First-principles data

SiO2 on Si0.75Ge0.25(001) strained to Si, Si dangling bond (backed by two Si and one Ge, a model of the Pb1 centre) near the interface, 1.0 Å into the Si0.75Ge0.25 from interface 1, total charge +1, reaction: Si-H → bare Si + H in a nearby bond | r2SCAN + transition-state theory with a kT/h prefactor (remark: one path at one site in one model; the same calculation in HSE06 missed its lab check) | common logarithm of the zero-point-corrected back-reaction rate in s⁻¹ at 125 °C 6.5 | common logarithm of the zero-point-corrected back-reaction rate in s⁻¹ at 400 °C 9.3